Compound  Space group  Method  Computed band-gap energy [eV]
BeGeS3  P21  r2SCAN meta-GGA  2.57
2H delafossite AuAlO2  -  HSE06 hybrid DFT  1.79
K2Mn4GeTe3  Amm2  HSE06 hybrid DFT  1.43
KVAs  P4/nmm  r2SCAN+rVV10  0.00
ZrFePo  F-43m  HSE06 hybrid DFT  0.99
Cs2LaBiTe4  R-3m  HSE06+D3  1.70
Pb2InIBr4  I4/mcm  HSE06 hybrid DFT  2.50
BaHgO2  R-3m  HSEsol  3.89